ZnGeN$_{2}$ (zinc germanium dinitride) (R3m), -0.8% biaxial strain in the (0001) plane; PBEsol0; theoretical VBM–CBM gap: 1.24 eV; vs lab value: unstrained ZnGeN2 (Pna21): band gap = 3.3 eV (approximate value)
Hg6Se3TeS2 (P2); HSE06@PBE; theoretical VBM–CBM gap: 1.16 eV
beta-MoSi2 (P6222); GGA-PBEsol (remark: doubtful: the gap is so narrow that the bands may be crossed or inverted); theoretical VBM–CBM gap: 0.04 eV
GeSi$_{5}$N$_{8}$ (Pm), +1.5% biaxial strain in the (001) plane, other dimensions held; GGA-PBE; theoretical VBM–CBM gap: 3.62 eV
Al5P3As2 (R3m); GW (G0W0 from PBE); theoretical VBM–CBM gap: 2.05 eV
Zn$_{5}$S$_{2}$Se$_{2}$Te (I$\bar{4}$m2), +3% uniaxial strain along [001]; SCAN; theoretical VBM–CBM gap: 1.41 eV
NaMgPO$_{3}$ (Cmcm); HSE06+D3(BJ)-ATM; theoretical VBM–CBM gap: 0.00 eV
Pt$_{2}$Ni$_{2}$GeSi$_{3}$ (Pm), +1.6% biaxial strain in the (001) plane; optB88-vdW; theoretical VBM–CBM gap: 0.00 eV